Calculated properties

Rh-on-Rh(111) thermal ALD with Rh(C$_2$H$_4$)$_2$(acac) dosed first, CH$_3$CH$_2$I second and H$_2$ third, doses: 10 Pa for 2 s then 100 Pa for 10 s then 100 Pa for 10 s, with 5 s purges, acac: acetylacetonate by a mean-field microkinetic model on optB88-vdW//rev-vdW-DF2 (worse than guessing on published processes) (remark: this model missed its lab check; the model has no sink for the precursor's carbon, so any that stays limits growth) -> ALD window start temperature (temperature scan 50 to 400 °C) 175 °C